First-principles data

In$_{3}$Sc$_{2}$ (space group P4/m, tetragonal) by r2SCAN+D3(BJ) => mean atomic volume 22.1 Å³/atom
TiW5Cu2 (space group P-4m2) by SevenNet-0 (machine-learned potential) => mean atomic volume 15.0 Å³/atom